We ran r²SCAN on BaZn2Ti2O7 in Imm2 (remark: signs depend on the cell's orientation) and found that its second-harmonic coefficient (d32) is -9.59 pm/V, its second-harmonic coefficient (d31) is -9.18 pm/V and its second-harmonic coefficient (d33) is 4.84 pm/V.
We ran r²SCAN on CaMnGe in P4/nmm (at 600 K) and found that its lattice thermal conductivity (a) is 3.7 W/(m K), its lattice thermal conductivity (b) is 3.7 W/(m K) and its lattice thermal conductivity (c) is 2.2 W/(m K).
When MnAuO3 in No. 11 is calculated with r2SCAN+U (remark: without LO-TO splitting), the top optical phonon is 745 cm-1.
When Ba3SeS2 in P-3m1 (at 300 K) is calculated with r2SCAN+rVV10, the median free path (heat carriers) is 37 nm, the median speed (heat carriers) is 1.9 km/s and the median lifetime (heat carriers) is 17 ps.